Computed values

| Compound | Space group | Case | Functional | Remark | Result |
|---|---|---|---|---|---|
| RbFeS2 | No. 71 | - | DFT-LDA | - | computed maximum gap around the Fermi energy 0.612 eV; computed energy separation between the highest filled and lowest empty states 0.612 eV |
| Cd3Zn4S3Te4 | No. 160 | point defect As_Te (next to 1 Cd and 3 Zn), 1 in every 12 substituted | HSE | doubtful: the run may have ended in a false, metastable or unconverged electronic or spin state | computed maximum gap around the Fermi energy 0.671 eV; computed energy separation between the highest filled and lowest empty states 0.000 eV; net spin magnetic moment per cell 0.000 Bohr magnetons; largest atomic spin magnetic moment 0.097 Bohr magnetons |